DFT results

Ru2AuAl3 [#123] | rSCAN | mean density of states in a window of roughly ±0.2 eV centred on EF 0.209 states/eV per atom
PtTe [#166] | LDA | mean density of states in a window of roughly ±0.2 eV centred on EF 0.469 states/eV per atom | average band velocity magnitude at EF 7.904 10⁵ m/s
RbNaCdF6 [P312], +4.5% shear strain between [11-20] and [0001] | SCAN+rVV10 | mean density of states in a window of roughly ±0.2 eV centred on EF 1.207 states/eV per atom | strain energy Es 1.490 meV/atom | shear stress τ 0.558 GPa
AuAg2In [#139] | PBEsol | mean density of states in a window of roughly ±0.2 eV centred on EF 0.291 states/eV per atom | average band velocity magnitude at EF 11.35 10⁵ m/s | Hill-averaged shear modulus GH 26.74 GPa | isotropic Young's modulus in the Voigt–Reuss–Hill (VRH) scheme 74.47 GPa | elastic constant C11 137.4 GPa | elastic constant C12 120.4 GPa
ZrTiHfN3 [#44], constrained to the ZrTiNbN3 lattice | HSE06 | mean density of states in a window of roughly ±0.2 eV centred on EF 0.301 states/eV per atom
Nb4Ag3 [#191] | r2SCAN+rVV10 | mean density of states in a window of roughly ±0.2 eV centred on EF 0.892 states/eV per atom
MgHgMo2N4 [#164] | r2SCAN+rVV10 | mean density of states in a window of roughly ±0.2 eV centred on EF 0.361 states/eV per atom
Mn2InAl [#123], constrained to the Mn2InGa lattice | PBEsol | mean density of states in a window of roughly ±0.2 eV centred on EF 0.426 states/eV per atom | average band velocity magnitude at EF 4.246 10⁵ m/s | spin polarization near EF -21.11 % | highest spin moment of any atom 2.481 Bohr magnetons
MgIr3 [#44], 3 GPa | LDA | mean density of states in a window of roughly ±0.2 eV centred on EF 0.467 states/eV per atom | average band velocity magnitude at EF 5.566 10⁵ m/s
Pt3Al [Pm-3m], +1.6% biaxial strain in the (110) plane, other dimensions held | PBEsol | mean density of states in a window of roughly ±0.2 eV centred on EF 0.690 states/eV per atom | average band velocity magnitude at EF 3.773 10⁵ m/s | strain energy Es 12.93 meV/atom | mean in-plane normal stress in the tension-positive convention 8.491 GPa
HfZrZn2 [#225] | r2SCAN | mean density of states in a window of roughly ±0.2 eV centred on EF 0.234 states/eV per atom | average band velocity magnitude at EF 3.948 10⁵ m/s | direction-averaged Drude plasma frequency 2.274 eV | mean ρ0 × λ over crystal directions 43.40 10⁻¹⁶ Ω m²
LaRhNiGa2 [#119], constrained to the SrRhNiGa2 lattice | rVV10 | mean density of states in a window of roughly ±0.2 eV centred on EF 0.717 states/eV per atom